First-principles data

compound	symmetry	case	theory	volume per atom [Å³ per atom]
KBiZr₂O₆	#12	-	PBE	18.7
Sn₄PtSe₁₀	#164	+2% [112̄0] uniaxial strain	r2SCAN+rVV10	25.5
ordered In₀.₅Ga₀.₅As₀.₅P₀.₅	#8	biaxially strained by -1% in the (010) plane	PET-OMat-S (machine-learned potential)	24.8
IrNiGeSi	#6	biaxially strained by -2.25% in the (001) plane	PET-MAD-S 1.6 (machine-learned potential)	13.5